{"compound": "Li2Ba3Cd2As4", "space_group": "P-3m1", "method": "r2SCAN+rVV10", "NN Li–As separation [Å]": 2.63, "NN Cd–As separation [Å]": 2.76, "NN Ba–As separation [Å]": 3.31}
{"compound": "Sr2ZrGeO6", "space_group": "Fm-3m", "method": "r2SCAN", "V_zz(Sr) [×10²¹ V/m²]": 0.00, "V_zz(Zr) [×10²¹ V/m²]": 0.00, "V_zz(Ge) [×10²¹ V/m²]": 0.00, "V_zz(O) [×10²¹ V/m²]": 5.26, "EFG asymmetry parameter η at the O site": 0.00, "absolute value of eQV_zz/h at the oxygen nucleus [MHz]": 3.26}
{"compound": "Pt2PdIn", "space_group": "I-4m2", "method": "r2SCAN", "interband imaginary permittivity ε″ at 3 eV": 12, "interband imaginary permittivity ε″ at 5 eV": 5.5}
{"compound": "GdFeGeO5", "space_group": "Pbam", "method": "r2SCAN+U", "NN Ge–O separation [Å]": 1.75, "NN Fe–O separation [Å]": 1.98, "NN Gd–O separation [Å]": 2.34}